Formula; Space group; System; Method; Calculated direct band gap [eV]; observed
antifluorite Rb2S; Fm-3m; -; DFT (PBE); 2.301; -
sphalerite-type CdSe; -; P = 3 GPa; HSE06 hybrid DFT; 1.358; CdSe (zincblende, F-43m) at ambient pressure: band gap 1.67 eV